Simulation summary

r2SCAN + T-matrix and Boltzmann transport run on GaP, P-site H, charge +2, H relaxed off the site, no free-carrier scattering, 1e20 defects/cm³ (remark: this method missed its lab check on dopants that give free carriers; rough, as an atom is too loosely held to be harmonic) finished: lattice thermal conductivity at 300 K with defect scattering from the mass difference only = 91.2 W m⁻¹ K⁻¹
RPBE//r2SCAN+rVV10 run on rearranged surface-fluorinated m-HfO2(-111) slab bearing F, with a further 2 F substituted for each of 1.5 O atoms per nm², removal of one surface atom as HfF4(g), 1.31 nm² cell (remark: not checked against measurements; a rebuilt layer, which a real surface needn't reach; an upper bound) finished: ΔE_rem (minimum over sites found, any ligands supplied by the surface) = 1.19 eV
PBEsol on HSE06 geometries run on 4H-SiC (P63mc), C-site F, 4H polytype, charge 0, spin 1/2, on the quasi-cubic site of C, about Cs symmetry, nucleus: Si with 4 C at 1.88 to 1.89 Å, 2.87 Å from the atom with the most spin, mean of 2 alike finished: spin density integrated over the atom's Voronoi cell = 0.007 electrons
hybrid DFT (HSE06) run on bixbyite In2O3, O-site N, charge +3, spin 1, about C1 symmetry, nucleus: In with 5 O at 2.09 to 2.19 Å, 3.43 Å from the atom with the most spin finished: ¹¹⁵In nuclear quadrupole coupling constant = 307 MHz, η_EFG = 0.06, spin density integrated over the atom's Voronoi cell = 0.005 electrons, s-orbital spin population in the atom's PAW sphere = -0.001 electrons, p-orbital spin population in the atom's PAW sphere = 0.002 electrons, d-orbital spin population in the atom's PAW sphere = 0.003 electrons
optB88-vdW//rev-vdW-DF2 run on star-C4 adsorbed on Si-terminated PtSi(011) (axes b < a < c), star-C4: three bare carbon atoms around a fourth (remark: the same calculation in rev-vdW-DF2 missed its lab check; the surface itself rearranges) finished: reaction energy of formation from gaseous CH4 and gaseous H2 = 10.55 eV
rev-vdW-DF2 run on one I dopant at a first-layer Pd lattice site of the Pd(100) slab, I relaxes off the site finished: vertical position of I above the clean surface's outermost atoms = 0.91 Å, I off-centering distance = 0.91 Å, shortest d(I–Pd) = 2.83 Å, QTAIM charge of I = 0.01 e, maximum atomic displacement d_max in the host = 0.07 Å
r2SCAN+rVV10 run on Ce-substituted Pca2₁ Hf0.5Zr0.5O2, 6.25% of cation sites, (111) film at -1% biaxial strain, one quasi-random Hf15Zr15Ce2O64 cell finished: volumetric mass density = 8.254 g/cm^3, ω_eff of the polar phonons = 308 cm-1
rev-vdW-DF2 run on Co(Me-amd)2 adsorbed on Co/Si-terminated CoSi(100) precovered with 6.4 Cl per nm², 1.56 nm² cell, Me-amd: N,N'-dimethylacetamidinate finished: net Bader charge of the adsorbate = -0.30 e, work-function difference between the surface with and without the adsorbate = -1.38 eV, highest-frequency harmonic mode of the adsorbate = 3085 cm-1
RPBE-D3//r2SCAN+rVV10 run on AlMe2Cl adsorbed on zinc-blende ZnS(110), with one H2S for each top Zn, a third of them split into SH and H, coverage 0.82 per nm², intact (remark: not checked against measurements; counts from the monomer, though the vapour can be largely dimers) finished: adsorption energy (negative if bound) = -1.15 eV
r2SCAN with semicore states run on a-InGaZnO (In:Ga:Zn = 2:2:1), O atom (bonded to 2 Ga and 1 Zn at 1.86 to 1.99 Å), defect-free, quenched sample 4 (remark: such values missed their lab check; a learned potential made the glass) finished: C_Q(¹⁷O) = 5.50 MHz
rev-vdW-DF2 with HSE06 band edges run on 2H-MoS2 (P63/mmc), Mo-site Nb, with the pure elements as reservoirs (remark: not checked against measurements) finished: formation energy for EF in the middle of the band gap = -1.11 eV, most stable charge state with the Fermi level at midgap = -1 e
PBEsol ΔSCF on r2SCAN geometries run on alpha-Al2O3 (R-3c), N on O's site next to Si on Al's site, charge 0, atom: Si with 1 N at 1.72 Å and 5 O at 1.79 to 1.97 Å, part of the defect (remark: such values missed their lab check; the frozen core may make Si's shifts 10 to 20% too large) finished: Si 2p BE shift referenced to the silicon-on-aluminum defect with charge +1 = -1.08 eV
r2SCAN+rVV10 run on α-cristobalite SiO2(101) with 4.9 single silanols per nm², In atom (bonded to 3 C, and to O of the surface) of intact adsorbed InMe3, coverage 0.61 per nm² finished: In-C bond length (min) = 2.17 Å, maximum bond distance r_max(In–C) = 2.19 Å, bond length between adsorbate In and surface O = 2.46 Å, height relative to the topmost heavy atom of the surface before adsorption = 1.8 Å
HSE06 on r2SCAN geometries run on amorphous In-Zn oxide (In:Zn = 1:5), In atom (neighbours O at 2.13, 2.15, 2.17, 2.23, 2.32 and 2.36 Å; nearest metal Zn at 3.15 Å; 5.19 Å from the defect) at an O vacancy holding one H (charge 0; as H on metal; the missing O was bonded to 1 In and 2 Zn; nearest metals In at 1.7 Å, Zn at 2.2 Å, Zn at 2.5 Å, Zn at 2.6 Å and Zn at 3.1 Å) (remark: not checked against measurements; a learned potential made the glass; this method's Ga and In couplings were 30 to 70% too small in two measured radicals; the isotropic part lacks core polarization; this form is never the stable one in HSE06) finished: isotropic hyperfine parameter a for In-115 = -12.1 MHz, principal hyperfine parameter Aii of ¹¹⁵In (smallest in magnitude) = -10.4 MHz, ¹¹⁵In hyperfine interaction along the principal axis of second-strongest coupling = -13.0 MHz, ¹¹⁵In hyperfine interaction along the principal axis of strongest coupling = -13.0 MHz
r2SCAN on r2SCAN+rVV10 geometries run on Si(100)-(2×1), with one NH2 and one H on each dimer, and every NH2 on the same side of the row, surface N atom (bonded to H and Si, and to Mo of the adsorbate; donating an H bond to N; 0.1 Å below the adsorbate-free surface's top heavy atom) beside the adsorbed product of the step N-H* + MoO2Cl2 → N-MoO2Cl* + HCl, coverage 0.85 per nm² (remark: the product may have lower forms) finished: ground-state Bader charge of N = -1.60 e, Bader charge on N in the core-hole state, including the charge of the hole = -1.40 e
rev-vdW-DF2 run on bare Cu(100), ordered monolayer of the phosphonic acid C12H11O3P (R-PO(OH)2 → RPO3H* + ½ H2, R = biphenyl-4-yl), 5.26 molecules per nm², 2 per cell (remark: this kind of calculation missed its lab check; such changes were mostly too negative; a proton has passed between the heads, so the equation gives their average form) finished: Φ_coated − Φ_uncoated = -1.66 eV